Simulation summary

## reaction IrO(cod)* → IrO* + cod* on Ir(111), cod: 1,5-cyclooctadiene
rev-vdW-DF2 results
length of the breaking Ir-C bond in the transition state: 2.49 Å
magnitude of the imaginary frequency at the transition state in the rigid-slab approximation: 122 1/cm
q_Bader(ads) at the TS: 0.21 e
ZPE correction to Ea,fwd: -0.07 eV